Computed values

NbTe3O9 (Cc, no. 9); r2SCAN shifted to the HSE06 gap; 589 nm refractive index for polarization 18° off the c-axis: 1.82; n (λ = 589 nm, E at 48° to a): 2.12; n (E ∥ b, λ = 589 nm): 2.28
KNd3Te8 (P21/c, no. 14); r2SCAN+rVV10 shifted to the HSE06 gap; c-axis refractive index at 589 nm: 2.46; n (E ∥ b, λ = 589 nm): 2.26; RI (589 nm, ⊥ bc plane): 2.97
CaNi2O4 (Pbcm); r2SCAN+U shifted to the HSE06 gap; refractive index along the a axis at 589 nm: 2.98; n (E ∥ b, λ = 589 nm): 3.09; c-axis refractive index at 589 nm: 3.83
Ba6Ge2O (P21/c, no. 14); r2SCAN shifted to the HSE06 gap; refractive index along the a axis at 589 nm: 2.76; n (E ∥ b, λ = 589 nm): 3.01; index of refraction at 589 nm for light polarized perpendicular to the ab-plane: 2.95